{"formula": "breaking of the Si-N bond of Si(SiH₃)₃-NHSiH₃ by HF in water (silicon-rich nitride cluster model)", "case": "3 further explicit waters, etchant at 1 mol/L, associative path", "xc": "ωB97M-V/SMD//B3LYP-D4", "remark": "this method missed its lab check; ωB97M-V's Si-N barriers are far below those from measured etch rates", "electronic part (gas phase) of the Gibbs activation barrier at 25 °C [kJ/mol]": 1.0, "continuum solvation contribution to the Gibbs energy of activation at 25 °C [kJ/mol]": -8.5, "contribution of the zero-point energy change to the free energy of activation at 25 °C [kJ/mol]": 11.6, "thermal enthalpy correction to ΔG‡ (excluding ZPE) at 25 °C [kJ/mol]": 0.1, "ΔG‡ − ΔH‡ at 25 °C (entropic term, −TΔS‡) [kJ/mol]": 52.6}
{"formula": "the aqueous cleavage of the Si-H bond of Si(OSiH3)2(SiH3)-H (a cluster model of silicon's native oxide) by water (helped by H3PO4)", "case": "3 further explicit waters, etchant at 1 mol/L, associative path", "xc": "ωB97M-V/SMD//B3LYP-D4", "remark": "this method missed its lab check", "electronic part (gas phase) of the Gibbs activation barrier at 25 °C [kJ/mol]": -2.6, "continuum solvation contribution to the Gibbs energy of activation at 25 °C [kJ/mol]": 42.3, "contribution of the zero-point energy change to the free energy of activation at 25 °C [kJ/mol]": -2.5, "thermal enthalpy correction to ΔG‡ (excluding ZPE) at 25 °C [kJ/mol]": -5.2, "ΔG‡ − ΔH‡ at 25 °C (entropic term, −TΔS‡) [kJ/mol]": 71.0}
{"formula": "the aqueous cleavage of the Si-O bond of Si(OH)3-OSiH3 (a cluster model of SiO2) by H3PO4", "case": "no further explicit waters, etchant at 1 mol/L, associative path", "xc": "ωB97M-V/SMD//B3LYP-D4", "remark": "this method missed its lab check", "electronic part (gas phase) of the Gibbs activation barrier at 25 °C [kJ/mol]": -25.9, "continuum solvation contribution to the Gibbs energy of activation at 25 °C [kJ/mol]": 44.8, "contribution of the zero-point energy change to the free energy of activation at 25 °C [kJ/mol]": 4.1, "thermal enthalpy correction to ΔG‡ (excluding ZPE) at 25 °C [kJ/mol]": -3.6, "ΔG‡ − ΔH‡ at 25 °C (entropic term, −TΔS‡) [kJ/mol]": 59.1}
{"formula": "the aqueous cleavage of the Si-O bond of SiF3-OGa(OH)2(H2O) (a cluster model of a silicate of Ga) by OH⁻", "case": "3 further explicit waters, etchant at 1 mol/L, associative path", "xc": "ωB97M-V/SMD//B3LYP-D4", "remark": "this method missed its lab check; the vibrations don't confirm a saddle; the metal has fewer neighbors than in many solids, so may react far more easily than its film; the metal may hold too few waters; forms with a further bridge, which can be much lower, were left out", "electronic part (gas phase) of the Gibbs activation barrier at 25 °C [kJ/mol]": 26.1, "continuum solvation contribution to the Gibbs energy of activation at 25 °C [kJ/mol]": 30.6, "contribution of the zero-point energy change to the free energy of activation at 25 °C [kJ/mol]": -15.9, "thermal enthalpy correction to ΔG‡ (excluding ZPE) at 25 °C [kJ/mol]": 3.5, "ΔG‡ − ΔH‡ at 25 °C (entropic term, −TΔS‡) [kJ/mol]": -9.4}
{"formula": "the aqueous cleavage of the Si-P bond of SiH2(OH)-PH2 (a cluster model of phosphorus-doped silicon) by acid hydrolysis with H3O⁺", "case": "3 further explicit waters, etchant at 1 mol/L, direct path with no adduct", "xc": "ωB97M-V/SMD//B3LYP-D4", "remark": "this method missed its lab check; probably too high, as the hydronium must stay beside the bond", "electronic part (gas phase) of the Gibbs activation barrier at 25 °C [kJ/mol]": 3.4, "continuum solvation contribution to the Gibbs energy of activation at 25 °C [kJ/mol]": 23.9, "contribution of the zero-point energy change to the free energy of activation at 25 °C [kJ/mol]": 0.4, "thermal enthalpy correction to ΔG‡ (excluding ZPE) at 25 °C [kJ/mol]": -3.0, "ΔG‡ − ΔH‡ at 25 °C (entropic term, −TΔS‡) [kJ/mol]": 55.9}
{"formula": "Ge–Ge bond scission in GeH₂(OH)-GeH₃ (Ge cluster model) by aqueous OH⁻ in the presence of N(CH₃)₄⁺", "case": "3 further explicit waters, etchant at 1 mol/L, its parts already together, associative path", "xc": "ωB97M-V/SMD//B3LYP-D4", "remark": "this method missed its lab check; ωB97M-V's barriers for Ge and SiGe are far above those from measured etch rates", "electronic part (gas phase) of the Gibbs activation barrier at 25 °C [kJ/mol]": -84.3, "continuum solvation contribution to the Gibbs energy of activation at 25 °C [kJ/mol]": 110.5, "contribution of the zero-point energy change to the free energy of activation at 25 °C [kJ/mol]": -6.5, "thermal enthalpy correction to ΔG‡ (excluding ZPE) at 25 °C [kJ/mol]": 1.4, "ΔG‡ − ΔH‡ at 25 °C (entropic term, −TΔS‡) [kJ/mol]": 48.6}
{"formula": "aqueous oxidation of the Si-P bond of SiH2(OH)-PH2 (a cluster model of phosphorus-doped silicon) by H2O2 with HCl", "case": "3 further explicit waters, etchant at 1 mol/L, its parts already together, multistep oxidation", "xc": "ωB97M-V/SMD//B3LYP-D4", "remark": "this method missed its lab check", "electronic part (gas phase) of the Gibbs activation barrier at 25 °C [kJ/mol]": 56.4, "continuum solvation contribution to the Gibbs energy of activation at 25 °C [kJ/mol]": -9.3, "contribution of the zero-point energy change to the free energy of activation at 25 °C [kJ/mol]": 1.5, "thermal enthalpy correction to ΔG‡ (excluding ZPE) at 25 °C [kJ/mol]": 0.2, "ΔG‡ − ΔH‡ at 25 °C (entropic term, −TΔS‡) [kJ/mol]": 49.9}
{"formula": "hydrolysis of the Si–Ge bond in the SiGe cluster model Si(GeH₃)(OH)₂-GeH₃ by H2O in aqueous solution", "case": "4 further explicit waters, in pure water, associative path", "xc": "ωB97M-V/SMD//B3LYP-D4", "remark": "this method missed its lab check; ωB97M-V's barriers for Ge and SiGe are far above those from measured etch rates", "electronic part (gas phase) of the Gibbs activation barrier at 25 °C [kJ/mol]": 58.7, "continuum solvation contribution to the Gibbs energy of activation at 25 °C [kJ/mol]": -37.6, "contribution of the zero-point energy change to the free energy of activation at 25 °C [kJ/mol]": -2.8, "thermal enthalpy correction to ΔG‡ (excluding ZPE) at 25 °C [kJ/mol]": -2.7, "ΔG‡ − ΔH‡ at 25 °C (entropic term, −TΔS‡) [kJ/mol]": 53.8}
{"formula": "the aqueous cleavage of the Si-Si bond of Si(OH)3-SiH2PH2 (a cluster model of phosphorus-doped silicon) by F⁻", "case": "3 further explicit waters, etchant at 1 mol/L, associative path", "xc": "ωB97M-V/SMD//B3LYP-D4", "remark": "this method missed its lab check", "electronic part (gas phase) of the Gibbs activation barrier at 25 °C [kJ/mol]": -141.9, "continuum solvation contribution to the Gibbs energy of activation at 25 °C [kJ/mol]": 121.8, "contribution of the zero-point energy change to the free energy of activation at 25 °C [kJ/mol]": 7.7, "thermal enthalpy correction to ΔG‡ (excluding ZPE) at 25 °C [kJ/mol]": -0.1, "ΔG‡ − ΔH‡ at 25 °C (entropic term, −TΔS‡) [kJ/mol]": 52.9}
{"formula": "the aqueous oxidation of the Ge-H bond of Ge(GeH3)3-H (a cluster model of germanium) by H2O2 with F⁻", "case": "3 further explicit waters, etchant at 1 mol/L, its parts already together, one-step oxidation", "xc": "ωB97M-V/SMD//B3LYP-D4", "remark": "this method missed its lab check; B3LYP-D4 and ωB97M-V disagree, so the saddle may be misplaced; probably too high, as this functional overestimates saddles with a long O-O bond; ωB97M-V's barriers for Ge and SiGe are far above those from measured etch rates", "electronic part (gas phase) of the Gibbs activation barrier at 25 °C [kJ/mol]": 113.5, "continuum solvation contribution to the Gibbs energy of activation at 25 °C [kJ/mol]": 4.4, "contribution of the zero-point energy change to the free energy of activation at 25 °C [kJ/mol]": -9.2, "thermal enthalpy correction to ΔG‡ (excluding ZPE) at 25 °C [kJ/mol]": 4.7, "ΔG‡ − ΔH‡ at 25 °C (entropic term, −TΔS‡) [kJ/mol]": 43.1}
{"formula": "aqueous Ga-N scission with F⁻ as the etching species (Ga(OH)F(H₂O)-NHGa(OH)₂(H₂O) cluster for GaN)", "case": "3 further explicit waters, etchant at 1 mol/L, a path on which the metal first binds the new group", "xc": "ωB97M-V/SMD//B3LYP-D4", "remark": "this method missed its lab check; the metal has fewer neighbors than in many solids, so may react far more easily than its film; the metal may hold too few waters; ωB97M-V's barriers on metals are below measured ones; forms with a further bridge, which can be much lower, were left out", "electronic part (gas phase) of the Gibbs activation barrier at 25 °C [kJ/mol]": 69.1, "continuum solvation contribution to the Gibbs energy of activation at 25 °C [kJ/mol]": -11.4, "contribution of the zero-point energy change to the free energy of activation at 25 °C [kJ/mol]": -6.5, "thermal enthalpy correction to ΔG‡ (excluding ZPE) at 25 °C [kJ/mol]": -0.8, "ΔG‡ − ΔH‡ at 25 °C (entropic term, −TΔS‡) [kJ/mol]": 1.4}
{"formula": "the aqueous oxidation of the Si-H bond of Si(GeH3)3-H (a cluster model of SiGe) by H2O2 with NH3", "case": "3 further explicit waters, etchant at 1 mol/L, its parts already together, multistep oxidation", "xc": "ωB97M-V/SMD//B3LYP-D4", "remark": "this method missed its lab check; probably too high, as this functional overestimates saddles with a long O-O bond", "electronic part (gas phase) of the Gibbs activation barrier at 25 °C [kJ/mol]": 76.0, "continuum solvation contribution to the Gibbs energy of activation at 25 °C [kJ/mol]": -9.9, "contribution of the zero-point energy change to the free energy of activation at 25 °C [kJ/mol]": -0.6, "thermal enthalpy correction to ΔG‡ (excluding ZPE) at 25 °C [kJ/mol]": 2.0, "ΔG‡ − ΔH‡ at 25 °C (entropic term, −TΔS‡) [kJ/mol]": 53.9}
{"formula": "the aqueous cleavage of the Si-O bond of Si(CH3)2(OH)-OSi(OH)3 (a cluster model of a low-k organosilicate) by HF with HCl", "case": "3 further explicit waters, etchant at 1 mol/L, its parts already together, associative path", "xc": "ωB97M-V/SMD//B3LYP-D4", "remark": "this method missed its lab check", "electronic part (gas phase) of the Gibbs activation barrier at 25 °C [kJ/mol]": -41.5, "continuum solvation contribution to the Gibbs energy of activation at 25 °C [kJ/mol]": 29.1, "contribution of the zero-point energy change to the free energy of activation at 25 °C [kJ/mol]": 8.3, "thermal enthalpy correction to ΔG‡ (excluding ZPE) at 25 °C [kJ/mol]": -0.7, "ΔG‡ − ΔH‡ at 25 °C (entropic term, −TΔS‡) [kJ/mol]": 58.3}
{"formula": "aqueous-phase hydrolysis of the Zr-O linkage by H₃O⁺ in the ZrF₃-OZr(OH)₃ cluster representing ZrO₂", "case": "3 further explicit waters, etchant at 1 mol/L, hydrolysis", "xc": "ωB97M-V/SMD//B3LYP-D4", "remark": "this method missed its lab check; the metal has fewer neighbors than in many solids, so may react far more easily than its film; the metal may hold too few waters; ωB97M-V's barriers on metals are below measured ones; forms with a further bridge, which can be much lower, were left out", "electronic part (gas phase) of the Gibbs activation barrier at 25 °C [kJ/mol]": 62.1, "continuum solvation contribution to the Gibbs energy of activation at 25 °C [kJ/mol]": 8.3, "contribution of the zero-point energy change to the free energy of activation at 25 °C [kJ/mol]": -9.7, "thermal enthalpy correction to ΔG‡ (excluding ZPE) at 25 °C [kJ/mol]": -0.9, "ΔG‡ − ΔH‡ at 25 °C (entropic term, −TΔS‡) [kJ/mol]": -0.2}
{"formula": "the aqueous cleavage of the Si-O bond of Si(OH)3-OSn(OH)3 (a cluster model of a silicate of Sn) by H3PO4", "case": "3 further explicit waters, etchant at 1 mol/L, associative path", "xc": "ωB97M-V/SMD//B3LYP-D4", "remark": "this method missed its lab check; the metal has fewer neighbors than in many solids, so may react far more easily than its film; the metal may hold too few waters; forms with a further bridge, which can be much lower, were left out", "electronic part (gas phase) of the Gibbs activation barrier at 25 °C [kJ/mol]": 56.2, "continuum solvation contribution to the Gibbs energy of activation at 25 °C [kJ/mol]": -17.5, "contribution of the zero-point energy change to the free energy of activation at 25 °C [kJ/mol]": 3.9, "thermal enthalpy correction to ΔG‡ (excluding ZPE) at 25 °C [kJ/mol]": -5.1, "ΔG‡ − ΔH‡ at 25 °C (entropic term, −TΔS‡) [kJ/mol]": 13.2}
{"formula": "Si–O bond cleavage in the silicon oxynitride cluster model Si(OH)₃-OSi(NH₂)₃ by F⁻ in aqueous solution", "case": "3 further explicit waters, etchant at 1 mol/L, associative path", "xc": "ωB97M-V/SMD//B3LYP-D4", "remark": "this method missed its lab check", "electronic part (gas phase) of the Gibbs activation barrier at 25 °C [kJ/mol]": -77.9, "continuum solvation contribution to the Gibbs energy of activation at 25 °C [kJ/mol]": 54.7, "contribution of the zero-point energy change to the free energy of activation at 25 °C [kJ/mol]": 18.2, "thermal enthalpy correction to ΔG‡ (excluding ZPE) at 25 °C [kJ/mol]": -7.2, "ΔG‡ − ΔH‡ at 25 °C (entropic term, −TΔS‡) [kJ/mol]": 71.4}
{"formula": "aqueous reaction in which F⁻ breaks the Ge-Ge bond of the Ge model cluster GeH₂(GeH₃)-GeH₃", "case": "no further explicit waters, etchant at 1 mol/L, direct path with no adduct", "xc": "ωB97M-V/SMD//B3LYP-D4", "remark": "this method missed its lab check; rough, as its top isn't a saddle; with so few waters the barrier may be far off; ωB97M-V's barriers for Ge and SiGe are far above those from measured etch rates", "electronic part (gas phase) of the Gibbs activation barrier at 25 °C [kJ/mol]": -103.4, "continuum solvation contribution to the Gibbs energy of activation at 25 °C [kJ/mol]": 148.6, "contribution of the zero-point energy change to the free energy of activation at 25 °C [kJ/mol]": -5.1, "thermal enthalpy correction to ΔG‡ (excluding ZPE) at 25 °C [kJ/mol]": 1.8, "ΔG‡ − ΔH‡ at 25 °C (entropic term, −TΔS‡) [kJ/mol]": 17.3}
{"formula": "neutral hydrolysis of the Si–O bond in the Ti silicate model cluster SiF₃-OTi(OH)₃ in water", "case": "3 further explicit waters, in pure water, associative path", "xc": "ωB97M-V/SMD//B3LYP-D4", "remark": "this method missed its lab check; the vibrations don't confirm a saddle; the metal has fewer neighbors than in many solids, so may react far more easily than its film; the metal may hold too few waters; forms with a further bridge, which can be much lower, were left out", "electronic part (gas phase) of the Gibbs activation barrier at 25 °C [kJ/mol]": 11.1, "continuum solvation contribution to the Gibbs energy of activation at 25 °C [kJ/mol]": 55.3, "contribution of the zero-point energy change to the free energy of activation at 25 °C [kJ/mol]": -10.8, "thermal enthalpy correction to ΔG‡ (excluding ZPE) at 25 °C [kJ/mol]": 2.3, "ΔG‡ − ΔH‡ at 25 °C (entropic term, −TΔS‡) [kJ/mol]": -6.8}
{"formula": "HCl-mediated Ga–N bond scission in the GaN model cluster GaCl₂(H₂O)-NH₂ in water", "case": "3 further explicit waters, etchant at 1 mol/L, its parts already together, a path on which the metal first binds the new group", "xc": "ωB97M-V/SMD//B3LYP-D4", "remark": "this method missed its lab check; the metal has fewer neighbors than in many solids, so may react far more easily than its film; the metal may hold too few waters; ωB97M-V's barriers on metals are below measured ones", "electronic part (gas phase) of the Gibbs activation barrier at 25 °C [kJ/mol]": 35.0, "continuum solvation contribution to the Gibbs energy of activation at 25 °C [kJ/mol]": 17.4, "contribution of the zero-point energy change to the free energy of activation at 25 °C [kJ/mol]": -8.6, "thermal enthalpy correction to ΔG‡ (excluding ZPE) at 25 °C [kJ/mol]": 0.0, "ΔG‡ − ΔH‡ at 25 °C (entropic term, −TΔS‡) [kJ/mol]": -2.0}
{"formula": "aqueous-phase scission of the zirconium–oxygen bond in Zr(OH)₃-OZr(OH)₃ (a molecular model for ZrO₂) by the OH⁻ ion", "case": "4 further explicit waters, etchant at 1 mol/L, hydrolysis", "xc": "ωB97M-V/SMD//B3LYP-D4", "remark": "this method missed its lab check; the metal has fewer neighbors than in many solids, so may react far more easily than its film; the metal may hold too few waters; ωB97M-V's barriers on metals are below measured ones; forms with a further bridge, which can be much lower, were left out", "electronic part (gas phase) of the Gibbs activation barrier at 25 °C [kJ/mol]": 45.3, "continuum solvation contribution to the Gibbs energy of activation at 25 °C [kJ/mol]": 3.7, "contribution of the zero-point energy change to the free energy of activation at 25 °C [kJ/mol]": -2.1, "thermal enthalpy correction to ΔG‡ (excluding ZPE) at 25 °C [kJ/mol]": -1.1, "ΔG‡ − ΔH‡ at 25 °C (entropic term, −TΔS‡) [kJ/mol]": 0.0}
{"formula": "the aqueous cleavage of the W-O bond of WO2(OH)-OWO2OH (a cluster model of WO3) by water", "case": "2 further explicit waters, in pure water, hydrolysis", "xc": "ωB97M-V/SMD//B3LYP-D4", "remark": "this method missed its lab check; rough, as its top isn't a saddle; the metal has fewer neighbors than in many solids, so may react far more easily than its film; the metal may hold too few waters; ωB97M-V's barriers on metals are below measured ones; forms with a further bridge, which can be much lower, were left out", "electronic part (gas phase) of the Gibbs activation barrier at 25 °C [kJ/mol]": -25.3, "continuum solvation contribution to the Gibbs energy of activation at 25 °C [kJ/mol]": 51.4, "contribution of the zero-point energy change to the free energy of activation at 25 °C [kJ/mol]": -3.8, "thermal enthalpy correction to ΔG‡ (excluding ZPE) at 25 °C [kJ/mol]": -1.4, "ΔG‡ − ΔH‡ at 25 °C (entropic term, −TΔS‡) [kJ/mol]": 2.9}
{"formula": "aqueous-phase scission of the aluminum–nitrogen bond in AlF₂(H₂O)-NHAl(OH)₂(H₂O) (a molecular model for AlN) by the OH⁻ ion", "case": "3 further explicit waters, etchant at 1 mol/L, hydrolysis", "xc": "ωB97M-V/SMD//B3LYP-D4", "remark": "this method missed its lab check; the metal has fewer neighbors than in many solids, so may react far more easily than its film; the metal may hold too few waters; ωB97M-V's barriers on metals are below measured ones; forms with a further bridge, which can be much lower, were left out", "electronic part (gas phase) of the Gibbs activation barrier at 25 °C [kJ/mol]": 18.9, "continuum solvation contribution to the Gibbs energy of activation at 25 °C [kJ/mol]": 34.4, "contribution of the zero-point energy change to the free energy of activation at 25 °C [kJ/mol]": -11.1, "thermal enthalpy correction to ΔG‡ (excluding ZPE) at 25 °C [kJ/mol]": 1.4, "ΔG‡ − ΔH‡ at 25 °C (entropic term, −TΔS‡) [kJ/mol]": -4.1}
{"formula": "the aqueous cleavage of the Si-N bond of Si(NHSiH3)(OH)2-NHSiH3 (a cluster model of silicon nitride) by HF2⁻ with NH4⁺", "case": "3 further explicit waters, etchant at 1 mol/L, its parts already together, associative path", "xc": "ωB97M-V/SMD//B3LYP-D4", "remark": "this method missed its lab check; ωB97M-V's Si-N barriers are far below those from measured etch rates", "electronic part (gas phase) of the Gibbs activation barrier at 25 °C [kJ/mol]": -24.8, "continuum solvation contribution to the Gibbs energy of activation at 25 °C [kJ/mol]": 3.6, "contribution of the zero-point energy change to the free energy of activation at 25 °C [kJ/mol]": 11.5, "thermal enthalpy correction to ΔG‡ (excluding ZPE) at 25 °C [kJ/mol]": -3.6, "ΔG‡ − ΔH‡ at 25 °C (entropic term, −TΔS‡) [kJ/mol]": 62.2}
{"formula": "the aqueous cleavage of the Al-As bond of Al(OH)2(H2O)-AsH2 (a cluster model of AlAs) by H3PO4", "case": "3 further explicit waters, etchant at 1 mol/L, a path on which the metal first binds the new group", "xc": "ωB97M-V/SMD//B3LYP-D4", "remark": "this method missed its lab check; the metal has fewer neighbors than in many solids, so may react far more easily than its film; the metal may hold too few waters; ωB97M-V's barriers on metals are below measured ones", "electronic part (gas phase) of the Gibbs activation barrier at 25 °C [kJ/mol]": 5.2, "continuum solvation contribution to the Gibbs energy of activation at 25 °C [kJ/mol]": 56.3, "contribution of the zero-point energy change to the free energy of activation at 25 °C [kJ/mol]": -11.2, "thermal enthalpy correction to ΔG‡ (excluding ZPE) at 25 °C [kJ/mol]": -3.8, "ΔG‡ − ΔH‡ at 25 °C (entropic term, −TΔS‡) [kJ/mol]": 9.6}